First-principles data

Task: estimate the r2SCAN result for InAuS [P21/c].
Answer: highest infrared-active longitudinal optical mode frequency 306 1/cm

Task: estimate the r2SCAN result for AgSiP [R3m].
Answer: highest infrared-active longitudinal optical mode frequency 531 1/cm

Q: What does r²SCAN+U and PBEsol+U give for LaVOS2 [C2/m]?
A: The highest infrared-active longitudinal optical mode frequency is 537 1/cm.

Q: What does r2SCAN give for full-Heusler AlTaFe2?
A: The highest infrared-active longitudinal optical mode frequency is 392 1/cm.

Q: What does r²SCAN and r²SCAN+rVV10 give for GaLa5Te8 [I-4]?
A: The highest infrared-active longitudinal optical mode frequency is 163 1/cm.

Q: What does r2SCAN give for ferroelectric Al2BaO4?
A: The highest infrared-active longitudinal optical mode frequency is 944 1/cm.

Task: estimate the r2SCAN result for Y2Ag2SeS3 [Cm].
Answer: highest infrared-active longitudinal optical mode frequency 319 1/cm

Q: What does r²SCAN+U+rVV10 and HSE06 give for α-FeC2O4·2H2O?
A: The highest infrared-active longitudinal optical mode frequency is 3522 1/cm.

Q: What does r2SCAN give for Ti2Mg3O7 [Cmc21]?
A: The highest infrared-active longitudinal optical mode frequency is 797 1/cm.

Task: estimate the r²SCAN and HSE06 result for MoGaSbO6 [P42nm].
Answer: highest infrared-active longitudinal optical mode frequency 764 1/cm

Q: What does r2SCAN give for SnBa2F8 [C2/m]?
A: The highest infrared-active longitudinal optical mode frequency is 635 1/cm.

Q: What does r2SCAN give for PdNa2S2 [Cmc21]?
A: The highest infrared-active longitudinal optical mode frequency is 348 1/cm.

Task: estimate the PBEsol+U result for Fe4CaBaO8 [P-31m].
Answer: highest infrared-active longitudinal optical mode frequency 809 1/cm

Q: What does r²SCAN and r²SCAN+rVV10 give for LiB2N2H11 [P21/c]?
A: The highest infrared-active longitudinal optical mode frequency is 3511 1/cm.

Task: estimate the r²SCAN and r²SCAN+rVV10 result for PbTlI3 [Cmcm].
Answer: highest infrared-active longitudinal optical mode frequency 118 1/cm

Q: What does r2SCAN give for Au2Sr4BaO8 [I4/mmm]?
A: The highest infrared-active longitudinal optical mode frequency is 625 1/cm.

Q: What does r2SCAN give for Sr3TbRhO6 [R-3c]?
A: The highest infrared-active longitudinal optical mode frequency is 595 1/cm.

Task: estimate the r2SCAN result for δ-LaB3O6.
Answer: highest infrared-active longitudinal optical mode frequency 1275 1/cm

Task: estimate the r²SCAN and r²SCAN+rVV10 result for AgLaBaTeS2 [Cmcm].
Answer: highest infrared-active longitudinal optical mode frequency 258 1/cm

Task: estimate the r2SCAN result for BaZn2P2 [I4/mmm].
Answer: highest infrared-active longitudinal optical mode frequency 311 1/cm

Task: estimate the r²SCAN and HSE06 result for MgNbF6 [C2/m].
Answer: highest infrared-active longitudinal optical mode frequency 696 1/cm

Q: What does r²SCAN+U and PBEsol+U give for Nd2US5 [Pnma]?
A: The highest infrared-active longitudinal optical mode frequency is 337 1/cm.

Q: What does r2SCAN give for Cr2K2O7 [C2/c]?
A: The highest infrared-active longitudinal optical mode frequency is 1046 1/cm.

Task: estimate the r2SCAN result for NbGa3Sr3Si2O14 [P321].
Answer: highest infrared-active longitudinal optical mode frequency 1034 1/cm

Q: What does r2SCAN give for Ba3Pb2B3O9Br [C2221]?
A: The highest infrared-active longitudinal optical mode frequency is 1311 1/cm.

Task: estimate the r2SCAN result for AgIrS2O8 [C2/m] (remark: has imaginary modes).
Answer: highest infrared-active longitudinal optical mode frequency 1279 1/cm

Task: estimate the r2SCAN result for TiLu2O5 [Pnma].
Answer: highest infrared-active longitudinal optical mode frequency 889 1/cm

Q: What does r2SCAN give for TiMgBi2O6 [P1]?
A: The highest infrared-active longitudinal optical mode frequency is 800 1/cm.

Q: What does r²SCAN and r²SCAN+rVV10 give for PbAsF7 [P-1]?
A: The highest infrared-active longitudinal optical mode frequency is 747 1/cm.

Task: estimate the r2SCAN result for yavapaiite-type BaHfP2O8.
Answer: highest infrared-active longitudinal optical mode frequency 1195 1/cm

Q: What does r2SCAN give for YCsP2O7 [P21/c]?
A: The highest infrared-active longitudinal optical mode frequency is 1228 1/cm.

Task: estimate the r2SCAN result for BeTe [F-43m].
Answer: highest infrared-active longitudinal optical mode frequency 497 1/cm